First-principles data

Calculations on Fe on Ga's site next to interstitial H in wurtzite GaN in P63mc (in its lowest form at each charge) with r2SCAN (remark: not checked against measurements) yield an Ω_rel at q = 0 of 7.3 Å³, a rate of change of formation energy with (001) in-plane biaxial tensile strain at charge 0 of -151 meV/%, a strain sensitivity of the defect formation energy under [100] uniaxial tensile stress, signed minimum over orientations (q = 0) of -65 meV/% and a highest slope of formation energy vs. tensile strain among defect orientations, uniaxial stress along [100], charge 0 of -24 meV/%.